Simulation summary

1. amorphous InGaZnO4 with a low mass density of 5.24 g cm⁻³, O atom (bonded to 2 In and 2 Ga at 1.89 to 2.63 Å), no defects, quench #4: r²SCAN (remark: such values missed their lab check; a learned potential made the glass) ¹⁷O quadrupole coupling constant (C_Q) 2.54 MHz, η (EFG) 0.67